Compound  Symmetry  System  Functional  Energy given off on taking up NH3 [eV per molecule]  Mass that the first step takes up as NH3 [%]
OH2I3Cl  P21  species: NH3  r²SCAN+D4  2.31  1.4